Calculated properties

- 4H-SiC (P63mc), Cl on C's site next to a vacancy of Si, 4H polytype, charge 0, spin 1/2, on the hexagonal site of C and the quasi-cubic site of Si, about C1 symmetry, nucleus: C with 4 Si at 1.88 to 1.90 Å, 2.91 Å from the atom with the most spin: DD-PBE0 on HSE06 geometries isotropic HFCC for ¹³C 13.6 MHz, b(¹³C) (where A∥ = a + 2b) 6.28 MHz, spin-up minus spin-down electron count in the atom's Voronoi cell 0.053 electrons
- C (Fd-3m), substitutional fluorine atom (F_{C}), charge +2, spin 1/2, about C3v symmetry, nucleus: C with 3 C at 1.47 to 1.48 Å, with the most spin, mean of 3 alike: r2SCAN on HSE06 geometries (remark: in a test radical the isotropic part was over 25% off the all-electron value) isotropic HFCC for ¹³C 98.6 MHz, b(¹³C) (where A∥ = a + 2b) 36.5 MHz
- β-Ga2O3 (C2/m), carbon–vacancy complex (C_{O}–V_{O}), charge +1, spin 1/2, on the O site with 3 Ga at a mean 1.91 Å and the O site with 4 Ga at a mean 2.01 Å, about Cs symmetry, nucleus: C with 3 Ga at 1.91 to 1.94 Å, part of the defect and with the most spin: PBEsol on HSE06 geometries (remark: this charge is never the stable one) isotropic HFCC for ¹³C 103 MHz, b(¹³C) (where A∥ = a + 2b) 65.1 MHz, spin-up minus spin-down electron count in the atom's Voronoi cell 0.785 electrons
- α-quartz SiO2 (P3221), carbon incorporated on the oxygen sublattice (C_{O}), charge +1, spin 1/2, about C1 symmetry, nucleus: C with 1 O at 1.38 Å and 2 Si at 1.84 to 1.85 Å, part of the defect and with the most spin: PBEsol on HSE06 geometries (remark: this charge is never the stable one) isotropic HFCC for ¹³C 79.5 MHz, b(¹³C) (where A∥ = a + 2b) 62.1 MHz, spin-up minus spin-down electron count in the atom's Voronoi cell 0.671 electrons
- monoclinic ZrO2 (P21/c), carbon incorporated on the oxygen sublattice (C_{O}), charge +1, spin 1/2, on the O site with 3 Zr at a mean 2.09 Å, about C1 symmetry, nucleus: C with 1 O at 1.38 Å and 3 Zr at 2.28 to 2.50 Å, part of the defect and with the most spin: r2SCAN on HSE06 geometries (remark: this charge is never the stable one; in a test radical the isotropic part was over 25% off the all-electron value) isotropic HFCC for ¹³C 116 MHz, b(¹³C) (where A∥ = a + 2b) 60.3 MHz